Simulation summary

- gaseous CH2FO⁺, singlet, rearranged, cation of: fluoromethoxy radical: ωB97X-D3(BJ) charge on the F atom from Hirshfeld population analysis (HPA) 0.09 e, charge on the O atom from Hirshfeld population analysis (HPA) 0.01 e
- α-cristobalite SiO2(101) with 4.9 single silanols per nm², N atom (in C4H11N2, which has no bond to the surface; bonded to H and 2 C; donating an H bond to O; N-C 1.32 to 1.46 Å) of reacted N,N'-dimethylacetamidine (turned into C4H11N2 (with H from the slab, with no bond to the surface)), coverage 0.61 per nm²: PBEsol ΔSCF on r2SCAN+rVV10 geometries (remark: its lab check passed, but had no case like this; other products may be lower) N 1s core-level binding energy (CLBE, from the surface's pre-adsorption vacuum level, aligned to one measured peak) 405.80 eV
- N(CH₃)₂* dissociation into CH₃NCH₂* and H* on Si-terminated C54 TiSi₂(111) with 8.8 Si adatoms per nm², 1.36 nm² of surface per periodic cell: r2SCAN+rVV10//rev-vdW-DF2 (remark: not checked against measurements) surface reaction energy ΔE, each adsorbate in its own cell 0.25 eV
- gaseous Ti(SiMe3)Cl3⁻, doublet, anion of: trichloro(trimethylsilyl)titanium: ωB97X-D3(BJ) least positive Hirshfeld spin population of any chlorine atom 0.01, maximum Hirshfeld spin population ρs(Cl) 0.04